Simulation summary

r2SCAN with spin-orbit coupling predicts that RbNa2Bi (space group Fm-3m) has an E_inv (r2SCAN, negative for inverted bands) of 0.10 eV.